When the etch step (*O)3Si(OH) + HCl(g) + H2O(g) → (*O)3SiCl + H2O(g) + H2O(g) (HCl replacing OH, with H2O as the proton's relay) on α-cristobalite SiO2(101) with 4.9 single silanols per nm² (1.63 nm² cell) is calculated with r²SCAN+rVV10, the length of the new Si-Cl bond in the product is 2.04 Å.

We ran r²SCAN+rVV10 on the etch step (*Ge)(*Si)(*SiH)SiH + HCl(g) → (*Ge)(*SiH)SiHCl + *SiH (HCl breaking the Si-Si back bond; Ge in place of one of the site's Si neighbours) on Si(100)-(2×1), with one H on each dimer atom (1.18 nm² cell) (remark: other bonds change too) and found that its length of the new Si-Cl bond in the product is 2.08 Å and its length of the new Si-H bond in the product is 1.48 Å.